DFT results

MoFeSi (space group F4̄3m, cubic) was studied in r2SCAN+rVV10, where its rigidity modulus equals 126 GPa and its Young's modulus E equals 321 GPa.